Simulation summary

(10-10) AlZn₃Ca₂ surface in P6₃/mmc, no. 194, 14.5 Å thick film by DFT-r2SCAN (remark: doubtful) => density of states within about 0.2 eV of the Fermi energy 0.334 states/eV per atom
Zr2RuGa8 in P4/mmm, In substituting for Ga (site 2 of 3), 1 in 32 by DFT-HSE06 (remark: doubtful: it includes the strain energy of another functional's geometry) => ΔE_sub 0.44 eV